NH2/NH-terminated amorphous Si3N4 (4.3 NH2/nm², 4.3 NH/nm²), reaction N-H* + GeCl4 → N-GeCl3* + HCl, 1.16 nm² supercell / r²SCAN+rVV10 (remark: its edge-sharing tetrahedra may be unusually reactive; one patch of a glass that a learned potential made; the slab has a lower form) / length of the new Ge-N bond in the product 1.78 Å
Ge(111), with one Cl on each top Ge atom, etch step (*Ge)3GeCl + NH3(g) → (*Ge)3Ge(NH2) + HCl(g) (NH3 replacing Cl), 1.25 nm² cell / r²SCAN+rVV10 (remark: other bonds change too) / length of the new Ge-N bond in the product 1.83 Å